Calculated properties

Compound & Space group & Case & Theory & Remark & Isotropic hyperfine constant a(²⁵Mg) [MHz] & ²⁵Mg axial hyperfine parameter b (A∥ = a + 2b) [MHz] \\
\hline
MgO & Fm$\bar{3}$m, no. 225 & Ge substituting for Mg, charge +1, spin 1/2, about Oh symmetry, nucleus: Mg with 6 O at 2.07 to 2.15 Å, 4.24 Å from the atom with the most spin, mean of 6 alike & PBEsol on HSE06 geometries & this charge is never the stable one; the isotropic part lacks core polarization & -5.41 & -0.33 \\
bixbyite In$_{2}$O$_{3}$ & - & Hf–Mg complex (Hf$_\text{In}$–Mg$_\text{In}$), charge +1, spin 1/2, on the In site with 6 O at a mean 2.18 Å and the In site with 6 O at a mean 2.19 Å, about C1 symmetry, nucleus: Mg with 6 O at 2.12 to 2.20 Å, part of the defect, 2.18 Å from the atom with the most spin & PBEsol on HSE06 geometries & the isotropic part lacks core polarization & 1.78 & -0.15 \\